AgNiCu2 (R-3m) by EAM (force field) -> lowest zone-center optical phonon frequency (negative if imaginary) 52.40 1/cm
α-Ti (P63/mmc) by LDA -> lowest zone-center optical phonon frequency (negative if imaginary) 113.8 1/cm